DFT results

bare Rh(111), C atom (in CH3; bonded to 3 H, and to 2 Rh of the surface; one of 2 alike) of reacted SiMe3(NHSiMe3) (split into C4H13NSi2 (on Rh) and 2 × CH3 (on Rh)), coverage 1.01 per nm² / RPBE ΔSCF on r2SCAN+rVV10 geometries (remark: not checked against measurements; other products may be lower) / core-level C 1s binding-energy shift (relative to C bonded to 3 H and Si in gaseous SiMe3(NHSiMe3), after adding the adsorbate-free surface's work function) -0.56 eV